- Na2MgHfSe4 (space group P2/m): r2SCAN meta-GGA mean Bader basin volume (Na) 9.4 Å³, mean Bader basin volume (Mg) 6.1 Å³, mean Bader basin volume (Hf) 13.3 Å³, mean Bader basin volume (Se) 36.2 Å³
- BaCu2(TeO3)2Cl2 (space group P2_1): r2SCAN+U mean Bader basin volume (Ba) 24.4 Å³, mean Bader basin volume (Cu) 11.0 Å³, mean Bader basin volume (Te) 18.8 Å³, mean Bader basin volume (Cl) 29.0 Å³, mean Bader basin volume (O) 14.5 Å³
- SmGaSb2 (space group C222_1): r2SCAN+rVV10 mean Bader basin volume (Sm) 19.7 Å³, mean Bader basin volume (Ga) 19.3 Å³, mean Bader basin volume (Sb) 32.1 Å³
- TlCoGaO4 (space group Imma): r2SCAN+U mean Bader basin volume (Tl) 14.2 Å³, mean Bader basin volume (Co) 9.2 Å³, mean Bader basin volume (Ga) 9.4 Å³, mean Bader basin volume (O) 12.8 Å³
- CaPt6B3 (space group Cm): r2SCAN meta-GGA mean Bader basin volume (Ca) 11.2 Å³, mean Bader basin volume (Pt) 18.6 Å³, mean Bader basin volume (B) 6.5 Å³
- TaVS (space group P21/c): r2SCAN meta-GGA mean Bader basin volume (Ta) 16.8 Å³, mean Bader basin volume (V) 10.6 Å³, mean Bader basin volume (S) 16.4 Å³
- RbPtO2 (space group Cmcm): r2SCAN meta-GGA mean Bader basin volume (Rb) 27.3 Å³, mean Bader basin volume (Pt) 24.3 Å³, mean Bader basin volume (O) 15.6 Å³
- Cs2Pd(NO3)4 (space group P2_1/c): r2SCAN meta-GGA mean Bader basin volume (Cs) 37.0 Å³, mean Bader basin volume (Pd) 19.2 Å³, mean Bader basin volume (N) 5.9 Å³, mean Bader basin volume (O) 16.2 Å³